Compound; Symmetry; Method; Result
monoclinic SrGd2F8; C2/m, No. 12; DFT-r2SCAN; "Bader partial charge averaged over Sr sites 1.77 e; Bader partial charge averaged over Gd sites 2.35 e; Bader partial charge averaged over F sites -0.81 e"
orthorhombic Mg2CuGa3; Pmm2, No. 25; DFT-r2SCAN; "Bader partial charge averaged over Mg sites 1.60 e; Bader partial charge averaged over Cu sites -0.86 e; Bader partial charge averaged over Ga sites -0.78 e"
hexagonal Hf6CuSn2; P-62m, No. 189; DFT-r2SCAN; "Bader partial charge averaged over Hf sites 0.93 e; Bader partial charge averaged over Cu sites -2.04 e; Bader partial charge averaged over Sn sites -1.78 e"
orthorhombic La3Cu2Sn2; Immm, No. 71; DFT-r2SCAN; "Bader partial charge averaged over La sites 1.39 e; Bader partial charge averaged over Cu sites -0.66 e; Bader partial charge averaged over Sn sites -1.41 e"
monoclinic LiMn2Fe2(PO4)4; Pm, No. 6; r2SCAN+U; "Bader partial charge averaged over Li sites 0.91 e; Bader partial charge averaged over Mn sites 1.77 e; Bader partial charge averaged over Fe sites 2.02 e; Bader partial charge averaged over P sites 3.87 e; Bader partial charge averaged over O sites -1.50 e"
rhombohedral Cs2U3MoO12; R-3m, No. 166; r2SCAN+U; "Bader partial charge averaged over Cs sites 0.92 e; Bader partial charge averaged over U sites 3.05 e; Bader partial charge averaged over Mo sites 2.50 e; Bader partial charge averaged over O sites -1.12 e"
orthorhombic Ta2Nb3O12; Pbcn, No. 60; DFT-r2SCAN; "Bader partial charge averaged over Ta sites 3.03 e; Bader partial charge averaged over Nb sites 2.73 e; Bader partial charge averaged over O sites -1.19 e"
orthorhombic Cu2SiSe3; Imm2, No. 44; DFT-r2SCAN; "Bader partial charge averaged over Cu sites 0.42 e; Bader partial charge averaged over Si sites 1.88 e; Bader partial charge averaged over Se sites -0.91 e"